With PET-MAD-S 1.6+D3(BJ) (machine-learned potential), we obtain for Al5GaP6 (P3m1) a formation enthalpy of -0.68 eV per atom.
Experiment gives Ge2Sb2Te5 (layered tetradymite-like, P-3m1) a formation enthalpy of -96.16 kJ/mol, or -0.1107 eV/atom (298 K, silver-saturated, extrapolated from 455-505 K, EMF of galvanic cells). With r2SCAN+rVV10, we obtain for GST225 (Ge2Sb2Te5) (P-1) (P-1 ordered phase, 50% dissimilar pairs) (remark: doubtful: it includes the strain energy of another functional's geometry) a formation enthalpy of -0.05 eV per atom.
Calculations on Co3IrGeSi3 (R3) with r2SCAN (remark: doubtful: it includes the strain energy of another functional's geometry) yield a formation enthalpy of -0.37 eV per atom.
With MS2, we obtain for YScLi2S4 (C2/m) a formation enthalpy of -2.00 eV per atom.
Calculations on W2Se3Te (Imm2) with PBE+D3(BJ) yield a formation enthalpy of -0.42 eV per atom.
With SevenNet-l3i5 (machine-learned potential), we obtain for ZrNbC2 (P4/nmm) a formation enthalpy of -0.70 eV per atom.
With PBEsol, we obtain for Pt6GeSb (I4mm) (remark: doubtful: it includes the strain energy of another functional's geometry) a formation enthalpy of -0.18 eV per atom.
With PET-OMat-S (machine-learned potential), we obtain for AlGaInAs3 (Cm) a formation enthalpy of -0.34 eV per atom.